Calculated properties

Crystal; Space group; System; Method; Remark; Result
amorphous 3:2:1 indium-gallium-zinc oxide; -; "In atom (bonded to 5 O; to 4 O without the defect; 3.50 Å from the defect) at interstitial H (charge -1; as H on metal; nearest metals In at 1.8 Å, Zn at 2.1 Å, Ga at 2.7 Å, Zn at 3.1 Å and Ga at 3.5 Å)"; HSE06 on r²SCAN geometries; "such values missed their lab check, which had only other elements; a learned potential made the glass; usually not the lowest form at this charge"; indium-115 quadrupolar coupling C_Q -398 MHz
Mg/W co-doped orthorhombic Pbcn HfO2 with 6.25% Mg and 6.25% W on the cation sites; -; zero stress, one Hf28Mg2W2O64 special quasirandom structure (SQS); r²SCAN+rVV10; not checked against measurements; "shortest pseudocubic lattice parameter 4.875 Å; length of the middle pseudocubic axis 5.187 Å; long-axis lattice parameter of the pseudocubic cell 5.704 Å"
H/Ge(111) at a coverage of one H on every top-layer Ge atom; -; etch step (*Ge)GeH2Cl + HCl(g) → *GeH + GeH2Cl2(g) (HCl breaking the last Ge-Ge back bond), lateral cell size: 1.25 nm²; HSE06-D3(BJ)//r²SCAN+rVV10; its k-points omit Γ, so the gap may be too wide; bottom of the slab's unoccupied states relative to vacuum at the end of the step, with any evolved gas removed -3.05 eV
aminated monoclinic HfO2(001), with 3.8 bridging NH2 and 3.8 bridging OH per nm²; -; "band of the rock of CH3 bonded to Si (mixed with the antisymmetric Si-C stretch of CH3 bonded to Si; the 2nd highest in wavenumber of 3 such; 2 modes per cell) at the reacting site after the step N-H* + SiMe3(NMe2) → N-SiMe3* + HNMe2, 1.1 nm² cell"; r²SCAN+rVV10; "such values missed their lab check in r2SCAN+rVV10; the product may have lower forms"; "intensity-weighted average harmonic wavenumber 752 cm^-1; harmonic vibrational frequency upon H-to-D isotopic substitution 618 cm^-1"
Mo_i in amorphous Hf2Si2O5N2; -; charge state q = +2, electron chemical potential at midgap, average over the cells' most stable sites; DD-PBE0 on r²SCAN geometries; "not checked against measurements; a learned potential made the glass"; solution energy relative to an isolated Mo atom -3.68 eV
silicon (Si); Fd-3m, cubic; Be interstitial at the 30° Shockley partial dislocation, Burgers vector 1/6⟨112⟩, line along ⟨110⟩, glide plane (111), core structure: glide set, with its core atoms paired along the line, one defect per 15.4 Å of line; r2SCAN; not checked against measurements; "charge transition level ε(+2/+1) in the bulk, relative to the VBM 0.14 eV; charge transition level ε(+1/0) in the bulk, relative to the VBM 0.55 eV"
pristine Mo(110); -; "C atom (bonded to O and Cr, and to 3 Mo of the surface; one of 3 alike) of intact adsorbed Cr(CO)6, θ = 0.89 nm⁻²"; PBEsol ΔSCF on r²SCAN+rVV10 geometries; its lab check passed, but had no case like this; C 1s core-level binding energy (CLBE, Fermi-level reference, aligned to one measured peak) 284.86 eV
Si0.5Ge0.5(100)(2×1) with two H per dimer (one on each atom); -; etch step Cl2(g) → Cl (on a further Ge) + Cl (on a further Si), with the surface's Si-Ge parted (the first reaction of Cl2 near the Ge-Si back bond of (*Ge)(*Si)(*SiH)GeH), at a site with one Ge that starts bonded to H at 1.54, Si at 2.40, Si at 2.46 and Ge at 2.44 Å, 1.22 nm² cell; r²SCAN+rVV10; one random arrangement of the alloy; "Δμz per cell (TS − initial surface, z pointing out of the surface) -0.57 e Å; Hirshfeld (stockholder) charge of the reacting germanium atom in the activated complex 0.05 e; change in outward dipole moment per cell from the initial surface to the adsorbed products -0.27 e Å"
amorphous Na2Si2O5; -; reaction Si-O + HF → Si-F + H-O of one molecule with one Si-O bond, at one 1.67 Å bond picked as typical, with the attacked Si bonded to 4 O, and the leaving O to 2 Si at an angle of 128° to the bond, with the molecule beside it, before it reacts; r²SCAN+rVV10; "a learned potential made the glass; other bonds change too"; "d(Si–O) between the attacked and leaving atoms 1.71 Å; distance of the molecule's fluorine atom from the attacked silicon atom 3.45 Å; separation between the incoming molecule's F and the transferred H 1.04 Å; d(O_leaving–H_transferred) 1.34 Å"
loss of one H atom from adsorbed CH3CHCHC to the Pt(111) surface, leaving CH2CHCHC* and H*; -; -; rev-vdW-DF2; "this method missed its lab check; the barrier may be too low, as DFT didn't follow the whole path"; barrier height from the adsorbed reactant to the transition state 0.76 eV
β-phase Si3N4(0001) at coverages of 6.0 NH2 nm⁻² and 6.0 NH nm⁻²; -; "reaction N-H* + N-InMe2* → (N)2InMe* + CH4 (later ligand exchange; following N-H* + InMe3 → N-InMe2* + CH4; the grafted In is bonded to one N and two NH2 of the surface), computational cell spanning 1.50 nm^2"; HSE06-D3(BJ)//r²SCAN+rVV10; not checked against measurements; "energy of reaction including desorption of the gaseous product -0.19 eV; ΔE to the adsorbed products (before desorption) -0.34 eV; energy required to desorb the gaseous product 0.16 eV"
amorphous 5:1:3 indium-gallium-zinc oxide; -; "O atom (bonded to 3 In and 1 Zn; 3.04 Å from the defect) at an O vacancy with one H 2.4 Å away (charge -1; as H on metal; the missing O was bonded to 2 In, 1 Ga and 1 Zn; the metals nearest to the vacant site are In at 1.5 Å, In at 1.8 Å, Zn at 2.6 Å, Ga at 2.9 Å and Zn at 3.7 Å)"; HSE06 on r²SCAN geometries; "such values missed their lab check; a learned potential made the glass; it may ionize in a larger cell; metals trap two of the electrons, and in HSE06 such forms are almost never as stable as charge +1"; ¹⁷O C_Q -1.63 MHz